Calculated properties

PBEsol ΔSCF on HSE06 geometries predicts that a Ge atom (bonded to 2 Si at 2.40 to 2.41 Å and 2 Ge at 2.43 to 2.44 Å; 3.9 Å from the defect's centre; 4.9 Å into the Si0.5Ge0.5 from the interface) at a Si vacancy (charge -1; spin moment 1 μB; 2.1 Å into the Si0.5Ge0.5 from the interface) in a stack of pseudomorphic Si<sub>0.5</sub>Ge<sub>0.5</sub> layer on the Si(001) substrate (remark: atoms' shifts narrowly missed their lab check; one small model of the interface) has a Ge 2p binding energy shift due to initial-state effects, relative to the line averaged over the Si<sub>0.5</sub>Ge<sub>0.5</sub> interior before the defect is introduced of -0.21 eV and a Ge 2p final-state shift vs. the average peak position in the interior of the pristine Si<sub>0.5</sub>Ge<sub>0.5</sub> of -0.05 eV.